Calculated properties

We ran VASP (PBE, half hole) on a +0.5%-strained surface of NC–Si–O–Si–H dimers and found that its N 1s BE shift is -1.07 eV and its 2p core-level shift (CLS) of the left silicon atom is 1.38 eV.